According to RPBE, cubic FeTa3 (Fm-3m) (remark: doubtful) has an energy of mixing from Ta and Fe in the Im-3m structure of 30.24 meV/atom.